At the BEEF-vdW level, CrSi (P213) shows a DOS near EF (about ±0.2 eV) of 1.090 states/eV per atom.
At the DFT (r2SCAN) level, InPd2Sr (R-3m, No. 166) shows a DOS near EF (about ±0.2 eV) of 0.473 states/eV per atom and a ΔE relative to P63/mmc of 2.68 meV/atom.
According to DFT (PBEsol), Sn2Tl4FeSc2 (I4/mmm, No. 139) has a DOS near EF (about ±0.2 eV) of 0.734 states/eV per atom and a largest local magnetic moment (spin contribution) of 1.380 Bohr magnetons.
According to DFT (r2SCAN), AgAu3In (P-1) (remark: doubtful) has a DOS near EF (about ±0.2 eV) of 0.273 states/eV per atom.